DFT results

RbHoS2(11-20) slab (space group R-3m, rhombohedral), 6.0 Å thick film / PBEsol (remark: not the ground state) / average nearest-neighbor distance 2.780 Å / distance between the top and bottom atomic planes of the slab 4.582 Å / shortest nearest-neighbor distance 2.567 Å
SrCoGe2 (space group R-3m), neutral Co vacancy, 32-atom cell / r2SCAN+rVV10 (remark: doubtful) / total magnetization of the cell 6.053 μ_B
Ni3PdPt4Bi8 (space group P-3m1, trigonal) / PET-OMat-S (machine-learned potential) / elastic stiffness constant C44 31.41 GPa / highest zone-center phonon frequency of the computed cell 201.4 1/cm / formation energy referenced to the P-3m1 phases of NiPtBi2 and PdPtBi2 7.447 meV/atom / Voigt-Reuss-Hill Poisson ratio ν_VRH 0.364 / polycrystalline longitudinal elastic wave velocity vl 3.192 km s⁻¹ / transverse wave speed cT in a polycrystalline solid 1.477 km s⁻¹
Sr2PbGe2(100) slab (space group Cmmm, orthorhombic), 6.0 Å thick film / HSE06 / theoretical bandgap 0.0 eV
LiAuS2 (space group C2/m), (110) surface, 12.6 Å film / HSEsol / VBM depth below vacuum 5.9 eV
Sc2Si3 (space group Fdd2, orthorhombic) / PBEsol / density of states N(E) averaged over approximately EF ± 0.2 eV 0.358 states/eV per atom
HfTa4Nb5(110) slab (space group P4/mmm, tetragonal), 9.3 Å thick film / HSE06 (remark: doubtful) / density of states N(E) averaged over approximately EF ± 0.2 eV 1.081 states/eV per atom
La6PAs5 (space group C2/m, monoclinic) / SevenNet-l3i5 (machine-learned potential) / bulk modulus 67 GPa
Bi2Sb2STe5 (space group P2/m, monoclinic) / r2SCAN+D3(BJ) / average electron effective mass 0.12 m_e
Li2BrI (space group I-42d), (110) surface, 10.7 Å film / PBEsol / VBM depth below vacuum 6.7 eV
LaAu3Al3, (100)-oriented film, about 9 Å thick, orientation given in the ordered crystal's axes, with thallium in place of the outermost aluminum / HISS / work function Φ 4.1 eV
K2TiNbO6 (space group P4mm, tetragonal), substitutional Mn impurity at the Ti site, 1/4 substitution / HSE06 / total magnetization of the cell 2.736 μ_B / maximum atom-resolved spin moment 0.793 μ_B
Sr4Ir2O9 (space group P-3m1) / v2-sregTM / density of states N(E) averaged over approximately EF ± 0.4 eV 0.341 states/eV per atom / spin polarization near the Fermi level -48.12 % / maximum atom-resolved spin moment 1.151 μ_B
RuCo2Ni2Al5 (space group P4mm, tetragonal) / WC (remark: doubtful: it includes the strain energy of another functional's geometry) / formation energy -0.6 eV/atom
yttrium nickelate (space group R-3c, rhombohedral), neutral Y vacancy, vs. pure elements, 40 atoms/cell / PBEsol (remark: doubtful: the cell's symmetry or starting geometry may have kept it from a lower structure) / formation enthalpy 9.9 eV
Hf3Ti5Zn2 (space group Amm2) / PBEsol (remark: doubtful: it relaxed to a cell whose proportions differ from the given one's by over 8%) / formation energy -0.1 eV/atom